DFT results

1. PON₉(011) surface (space group P2₁/c): r2SCAN+rVV10 E_surf 0.1 J/m^2
2. RbCrF6 (space group R-3): derived from the RPA on the spins' coupling (on r2SCAN+U's orbitals) (remark: too small to rank the orders) RPA energy of the ferromagnetic state relative to the most stable antiparallel order 0.0 meV per magnetic atom
3. copper vanadium oxide (CuV₂O₆) (space group P1̄): r2SCAN+U density 3.96 g/cm^3, energy above the convex hull of competing phases -3 meV atom⁻¹
4. orthorhombic TbCrO₃: r2SCAN max. AM spin splitting 0.10 eV, mean altermagnetic band splitting 0.017 eV, E(lowest non-altermagnetic order) − E(lowest altermagnetic order) 5.2 meV per magnetic atom
5. ZrTi5N6 (space group C2/m): r2SCAN density 5.77 g/cm^3, energy above the convex hull of competing phases 39 meV atom⁻¹, cohesive energy 6.73 eV/atom, electronic DOS g(E_F) 0.42 per eV per atom
6. Mg₅Pd intermetallic (space group P6̄2m): r2SCAN E_form -0.2 eV/atom
7. Ti₄GeC₂ (space group Cmcm): r2SCAN bulk modulus B_0 186 GPa
8. Bi5Ru2O12 (space group C2/m), (20-1) surface: r2SCAN E_surf 0.5 J/m^2